Calculated properties

Compound  Symmetry  Case  Theory  Calculated energy band gap [eV]
In₂Al₃LiS₄Se₄  P4̄  -  HSE06  2.82
Ni₅Fe₄(100)  I4/mmm  7.5 Å thick film  HISS  0.00
Sn₄CuCo(112̄0)  R3̄m  6.6 Å thick film  LDA  0.00
Al₂NiCoIr₂Hf₂  P4̄m2  -  TM  0.00
Sn₃AgPd₅(101̄0)  P6₃/mcm  13.7 Å thick film  HSE12s  0.00
Li₂SOH₂  Pmn2₁  -  revM06  6.04
RuPS  P2₁/c  -  GW (G0W0@r²SCAN)  1.12
SnKH(100)  Ama2  14.0 Å thick film  sX-LDA  0.26
BaO  -  (101̄0)-oriented film, ≈8 Å thick, Ba → Sr substitution at the outermost Ba sites  HISS+SOC  3.23
SnPd₂Ti₂(101̄1)  R3̄m  7.4 Å thick film  r2SCAN  0.00
Sr2Pd  I4/mcm  (101) surface, 7.6 Å film  HSE12s  0.00
Sc4Ag2InAl  R-3m  (10-10) surface, 4.2 Å film  HSE06  0.00